When an O vacancy near the interface of amorphous SiO2 on amorphous InGaZnO4 (model 2) (1.2 Å into the amorphous InGaZnO4 from interface 1) is calculated with r2SCAN (remark: one site in one model; one charge is only metastable; the defect moves or rebonds away from this site; an unsure charge correction; a lower structure may be missing; the same calculation in HSE06 missed its lab check), the ε(+2/+1) − E_VBM, a-InGaZnO4 is 4.57 eV and the ε(+2/0) − E_VBM, a-InGaZnO4 is 2.93 eV.